DFT results

| formula | case | theory | remark | result |
|---|---|---|---|---|
| freestanding (110)-oriented rutile TiO2 (P42/mnm) film 6 cation layers thick | 2×1 lateral cell (38 Å²), no adsorbates, 1 substitutional Y at Ti sites and 1 H_i, dopants in cation layer 1 from the surface | r2SCAN on r2SCAN+rVV10 geometries | not checked against measurements | solution energy (taking up bixbyite Y2O3 and H2O and giving off rutile TiO2) 0.225 eV per Y; dopant-induced shift in the vacuum-level step ΔE_vac (dopant side minus far side) -1.24 eV |
| a free-standing (111) film of 6 cation layers cut from cubic (fluorite, Fm-3m) CeO2 | 1×2 cell, bare, doped with 2 Y for Ce and 1 O vacancy per 102 Å² cell, dopants in the middle layers | one-shot HSE06 on r2SCAN+rVV10 orbitals and geometries | not checked against measurements | solution energy (taking up bixbyite Y2O3 and giving off fluorite CeO2) 0.347 eV per Y |
| isolated slab with 6 metal-atom layers built from bulk P42/nmc Hf0.5Zr0.5O2 in the (101) orientation | indexed on a 3.6 × 3.6 × 5.2 Å cell, Hf and Zr in alternate planes, with 2 H2O taken up on each face, doped with 2 Y for Hf and 1 O vacancy per 45 Å² cell, dopants in the middle layers | r2SCAN on r2SCAN+rVV10 geometries | not checked against measurements | solution energy with chemical potentials set by bixbyite-type Y2O3 and m-HfO2 -0.265 eV per Y |
| isolated slab with 6 metal-atom layers built from bulk P42/nmc ZrO2 in the (101) orientation | indexed on a 3.6 × 3.6 × 5.2 Å cell, with 2 H2O taken up on each face, doped with 2 Y for Zr and 1 O vacancy per 45 Å² cell, dopants in the outermost cation layer | PBEsol on r2SCAN+rVV10 geometries | not checked against measurements | solution energy with chemical potentials set by bixbyite-type Y2O3 and m-ZrO2 -0.650 eV per Y |